DFT results

Compound; Symmetry; Functional; Formation energy [eV per atom]
CuAu4Ga; Cmmm; r2SCAN; -0.07
CdLaB5O10; P21/c; r2SCAN; -2.71
OsCaBr6; C2/m; r²SCAN+rVV10; -0.93
Pt2HfScLa2; Ibam; r2SCAN; -0.96
CeK2I4Cl2; C2/m; r²SCAN+rVV10; -1.75
Rb2Cu3RhF12; R-3m; r²SCAN+U; -2.16
Y3Ga12Al; P4/mmm; r2SCAN; -0.36
Ga2RuTh; P21/m; r2SCAN; -0.63
AuIn2PuO8; C2/m; r2SCAN; -1.63
Y2Co2Ni15; R-3m; r2SCAN; -0.16
Co7Mn9; Pm-3m; r2SCAN; -0.15
Al2Ni3Fe3; Pmmm; r2SCAN; -0.30